transition-state theory with Eckart tunneling on ωB97M-V//ωB97X-D3(BJ) predicts that the gas-phase reaction Hf(CH3)2Cp2 + C6H5OH → Hf(OC6H5)(CH3)2Cp + CpH (second reactant: a molecular model of a phenolic hydroxyl; surface modeled: an oxidised carbon mask, or a resist) (remark: not checked against measurements; part of the path wasn't followed, so the barrier may be higher) has a log10 of the rate constant in cm³ molecule⁻¹ s⁻¹ (100 °C, high-pressure limit) of -25.8, a log10 of the rate constant in cm³ molecule⁻¹ s⁻¹ (200 °C, high-pressure limit) of -23.8, a log10 of the rate constant in cm³ molecule⁻¹ s⁻¹ (300 °C, high-pressure limit) of -22.5 and a log10 of the rate constant in cm³ molecule⁻¹ s⁻¹ (400 °C, high-pressure limit) of -21.5.

RPBE gives SiC (P63mc) (4H polytype, in shear on (11-22) along [-1-123], other stresses relaxed) a true shear stress (at 1.4% shear strain) of 2.37 GPa, a true shear stress (at 3.5% shear strain) of 5.81 GPa, a true shear stress (at 7% shear strain) of 11.2 GPa, a true shear stress (at 10.5% shear strain) of 16.0 GPa, a true shear stress (at 14% shear strain) of 20.3 GPa and a true shear stress (at 17.5% shear strain) of 23.9 GPa.